Calculated properties

rev-vdW-DF2 run on C2H5 adsorbed on Al-terminated Ni2Al3(10-11) finished: minimum bond length from adsorbed-species carbon to surface aluminum = 2.02 Å, longest C-H bond length in the adsorbate = 1.11 Å, intra-adsorbate C–C bond length = 1.53 Å